Computed values

Calculations on a Si dangling bond (backed by two C and one N) with an added S near the nitrided SiO$_{2}$/4H-SiC(11-20) interface (0.7 Å on the 4H-SiC side of interface 2) with TASK (remark: one site in one model; shallow levels aren't counted; a lower structure may be missing) yield a favoured charge state with the Fermi energy at the 4H-SiC VBM of 0.00 e and a stable charge state at the CBM of 4H-SiC of -1 e. Calculations on the reaction [Te(C$_{3}$H$_{2}$O$_{4}$)(OH)$_{5}$]⁻ + C$_{3}$H$_{4}$O$_{4}$ ⇌ [TeO(C$_{3}$H$_{3}$O$_{4}$)$_{2}$(OH)$_{3}$]⁻ + H$_{2}$O in aqueous solution (ligand, in any protonation state: malonate) with ωB97M-V/SMD//B3LYP-D4 with no outer waters (remark: not checked against measurements, and ωB97M-V/SMD's mean absolute error on binding constants is 9.3 log units) yield a log K at 25 °C of -5.2 and a standard molar Gibbs energy of reaction at 25 °C of 29.7 kJ mol⁻¹. With r2SCAN meta-GGA, we obtain for migration of the rhodium interstitial in tetragonal Ta$_{4}$N$_{5}$ (No. 87) (remark: not checked against measurements) a diffusion barrier along [001] of 4.30 eV, an upper-bound activation energy for migration in three dimensions of 4.40 eV and a solution energy at the highest saddle point, relative to bulk Rh of 7.33 eV. With rev-vdW-DF2, we obtain for the band of the antisymmetric N-C stretch of CH3 bonded to N (mixed with the rock of CH3 bonded to N; one mode per cell) at the reacting site before the step NMe2* + H* → HNMe2 (earlier: HNMe2 dissociates at a bond to H) on clean Mo(110) surface (computational cell 1.1 nm² in area) a mean internuclear distance r of the bonds taking part in the stretch of 1.473 Å. With rev-vdW-DF2, we obtain for CH3CH(CH3)CH3 adsorbed on Al-terminated γ-TiAl(110) precovered with 4.4 Al(CH3) per nm² (slab area 1.37 × 10⁻¹⁴ cm² per cell) a net Bader charge of the adsorbate of -0.03 e, a Δφ on adsorption of -0.05 eV and an ω$_{max}$ of the adsorbate (harmonic) of 3003 cm-1. With harmonic transition-state theory on RPBE//rev-vdW-DF2, we obtain for the decomposition of Al(CH$_{3}$)$_{2}$Cl* to Al(CH$_{3}$)Cl* + CH$_{3}$* on CH$_{3}$-covered Al/Co-terminated CoAl(110) at 6.6 CH$_{3}$/nm² (slab area 0.91 × 10⁻¹⁴ cm² per cell) (remark: the barrier may be too high, as the path starts above the reactants' lowest state; the saddle has no imaginary mode on a rigid slab; may be too fast, as any rise to the separated fragments isn't counted) a log10 of the reactive sticking coefficient at 300 °C, neglecting site blocking by the layer of -26.6. Calculations on a Si dangling bond (backed by two Si and one Ge) with added F near the interface of SiO2 on Si0.5Ge0.5(001) strained to Si (Si$_{0.5}$Ge$_{0.5}$ side of interface 2, d = 0.8 Å) with HSE06 hybrid DFT (remark: one site in one model; shallow levels aren't counted; a lower structure may be missing) yield a stable charge state for E$_{F}$ from E$_{V}$ to E$_{C}$ in Si$_{0.5}$Ge$_{0.5}$ of 0.00 e. Calculations on a Cl atom (bonded to Al) of intact adsorbed AlCl3 on bare anatase-phase TiO$_{2}$ (101) substrate (adsorbed at an areal density of 0.86/nm²) with r²SCAN ΔSCF on r²SCAN+rVV10 geometries (remark: its lab check passed, but had no case like this) yield a binding energy E$_{b}$ of the chlorine 2p3/2 level with respect to the vacuum level of the surface without adsorbates (calibrated to one measured line) of 204.23 eV. With r2SCAN meta-GGA, we obtain for Ta-site V in amorphous Ru$_{37}$Ta$_{37}$N$_{26}$ (site-averaged) (remark: not checked against measurements; a learned potential made the glass; only 1 site gave a value; sites were chosen for an easy hop of the host's atom) an E$_{bind}$ to an adjacent Ta vacancy (> 0 for attraction) of -0.16 eV and a ΔQ relative to Ta self-diffusion (ΔE$_{m}$ − E$_{b}$, vacancy mechanism, E$_{b}$ > 0 for attraction) of -0.36 eV. Calculations on an ordered monolayer of the phosphonic acid C11H25O3P (R-PO(OH)2 → RPO3H* + ½ H2, R = undecyl) on bare Pt(111) (5 molecules per nm², 1 per cell) with optB88-vdW on rev-vdW-DF2 geometries (remark: not checked against measurements; noisy by about 0.05 eV) yield a φ (uncoated substrate) of 5.99 eV. With r²SCAN on r²SCAN+rVV10 geometries, we obtain for an Ir atom (in C10H14IrO4; bonded to 4 O, and to 2 O of the surface) of the adsorbed product of the step O-H* + Ir(acac)3 → O-Ir(acac)2* + Hacac on hydroxyl-covered monoclinic HfO$_{2}$(-111) with OH densities of 2.3 nm⁻² (terminal) and 2.3 nm⁻² (bridging) (adsorbed at an areal density of 0.76/nm²) (remark: the product may have lower forms) a ground-state partial charge on Ir from Bader analysis of 1.52 e, a Bader charge on Ir in the core-hole state, including the charge of the hole of 1.51 e and a Bader electrons gained by the adsorbate upon core-hole creation (overestimates the charge transfer) of 0.34. Calculations on a Si atom (bonded to 3 O at 1.53 to 1.56 Å; 2.0 Å from the defect's centre; 5.8 Å into the amorphous SiO2 from the interface) at an O vacancy (charge +2; 5.8 Å into the amorphous SiO2 from the interface) in a stack of orthorhombic Hf$_{0.5}$Zr$_{0.5}$O$_{2}$(100)/amorphous SiO$_{2}$ stack with HSE06 ΔSCF (remark: atoms' shifts narrowly missed their lab check; one small model of the interface; the alloy is an ordered stand-in; the frozen core made Si's shifts 12% too large in test molecules) yield a ΔBE(Si 2p) vs. the interior mean of defect-free amorphous SiO$_{2}$ of 2.89 eV. With RPBE on rescaled r²SCAN geometries, we obtain for a free-standing (10-10) nanofilm (thickness 0.76 nm) of hexagonal titanium (Ti) (No. 194) (atomic layers: 6, termination: Ti (both surfaces), as-cut outer layer spacing: 0.85 Å) (remark: a lower magnetic state may have been missed; the relaxation wasn't fully converged; functionals differ widely on its moments) a maximum atomic magnetic moment of 0.37 μB, an algebraically smallest magnetic moment on any atom (largest moment defined as positive) of 0.00 μB and a net total of the atom-resolved magnetic moments (6-atom cell) of 1.02 μB. With DFT-LDA, we obtain for Hf$_{0.75}$Zr$_{0.25}$O$_{2}$:Gd (Pca2₁, 6.25% cation-site substitution, 1.56% of O sites vacant for charge balance) (fully relaxed, single Hf$_{23}$Zr$_{7}$Gd$_{2}$O$_{63}$ SQS) a mean static k value at fixed strain of 22.1, a static relative permittivity ε$_{r}$ along the long axis a at constant strain of 19.5, a static dielectric constant along b at fixed strain of 23.8 and a static dielectric constant parallel to the polarization axis c at constant strain of 23.1. Calculations on a Ga atom (bonded to 4 O at 1.81 to 1.89 Å) in a-In-Ga-O (cation ratio In:Ga = 1:2) (quenched structure 4, no defects) with LAK on r²SCAN geometries (remark: such values missed their lab check; a learned potential made the glass) yield a ⁷¹Ga C_Q of -12.2 MHz. Calculations on Ti diffusion in bulk fcc Cu with r2SCAN meta-GGA (remark: this method missed its lab check) yield a total activation energy for diffusion of 1.87 eV. With r²SCAN molecular dynamics, we obtain for a primary knock-on oxygen atom in indium gallium zinc oxide (InGaZnO$_{4}$) (layered, Ga/Zn-ordered, axes b < a < c, PKA bonded to 1 Ga and 3 In, 182-atom supercell, 0 K, recoil ~3° off [100], 62° from the closest bond direction, impact parameter 0.9 Å to the In atom 3.9 Å ahead) a peak displacement of the struck atom (11.9 eV recoil) of 2.75 Å and a peak displacement of the struck atom (13.1 eV recoil) of 3.16 Å. Calculations on a freestanding (10-10)-oriented film of wurtzite AlN (P63mc, 6 cation layers thick) (1 In (on Al) per 92 Å² 3×2 cell, clean faces, dopants at the film centre) with one-shot HSE06 on r²SCAN+rVV10 orbitals and geometries (remark: not checked against measurements) yield a solution energy (taking up wurtzite InN and giving off wurtzite AlN) of 0.623 eV per In. With rev-vdW-DF2, we obtain for the band of the wag of CH2 bonded to C and three Ru (one mode per cell) at the reacting site after the step ZnEt2 → ZnEt* + Et* on clean Ru(0001) surface (computational cell 1.0 nm² in area) (remark: such values missed their lab check in r2SCAN+rVV10; the product may have lower forms) a harmonic frequency of 1355 cm-1. Calculations on an O atom (bonded to 4 Zn; 3.43 Å from the defect) at interstitial H (charge -1; as H on metal; nearest metals Zn at 1.7 Å, Zn at 1.7 Å, Zn at 1.7 Å, Zn at 3.3 Å and Zn at 3.4 Å) in a-In-Zn-O (cation ratio In:Zn = 1:5) with r2SCAN meta-GGA (remark: not checked against measurements; a learned potential made the glass; usually not the lowest form at this charge; without the cell's charged background, about 0.2 eV higher per unit of positive charge; with the core hole its sign may differ) yield a ΔE$_{B}$(O 1s, initial state) with respect to the pristine-film O average of 0.00 eV and a change in the atom's initial-state O 1s binding energy on introducing the defect of -0.07 eV. With DD-PBE0 on HSE06 geometries, we obtain for Hf on La's site next to Y on La's site in hexagonal La2O3 (P-3m1) (charge 0, spin 1/2, about C1 symmetry, nucleus: O with 1 Y at 2.23 Å and 3 La at 2.34 to 2.59 Å, part of the defect, 4.9 Å from the atom with the most spin) an isotropic ¹⁷O HFCC of -2.14 MHz, a ¹⁷O anisotropic HFCC A$_{aniso}$ (A∥ = A$_{iso}$ + 2A_aniso) of -0.16 MHz and a Voronoi spin population of the atom of 0.003 electrons. With r2SCAN meta-GGA, we obtain for wurtzite ZnO doped with 8.33% Cd on the cation sites ((0001) growth plane, -2% biaxial strain, one quasi-random Zn$_{44}$Cd$_{4}$O$_{48}$ simulation cell, free of domain walls) (remark: not checked against measurements) an elastic stiffness coefficient c11 (Voigt notation) of 203 GPa, an elastic stiffness coefficient c12 (Voigt notation) of 132 GPa, an elastic stiffness coefficient c13 (Voigt notation) of 121 GPa, an elastic stiffness coefficient c33 (Voigt notation) of 248 GPa and an elastic stiffness coefficient c44 (Voigt notation) of 31 GPa. Calculations on the aqueous cleavage of the Si-N bond of Si(CH3)(OH)2-NHSiH3 (a cluster model of SiCN) by HF with HCl (3 further explicit waters, etchant at 1 mol/L, its parts already together, associative path) with LC-ωPBE-D3(BJ)/SMD//B3LYP-D4 (remark: this method missed its lab check) yield a G$_{rel}$ of the reactant complex (RC) at 25 °C, with the infinitely separated reactants set to zero of 0.1 kJ mol⁻¹, a ΔG‡(TS1) vs. separated reactants (Si–F formation + H transfer, 25 °C) of 27.8 kJ mol⁻¹, a free energy ΔG of the reaction intermediate referenced to infinitely separated reactants (adduct, 25 °C) of -7.1 kJ mol⁻¹ and a Gibbs energy ΔG of the post-reactive complex relative to the reactants at infinite separation (25 °C) of -73.3 kJ mol⁻¹. With binary-encounter-Bethe (BEB) theory on G0W0 levels//ωB97X-D3(BJ), we obtain for gaseous Ir(C2H4)(CO) (name: carbonyl(ethylene)iridium) (remark: not checked against measurements) a maximum total ionisation cross section by electron impact of 16.6 Å² and a peak position of the electron-impact ionization cross section of 72 eV.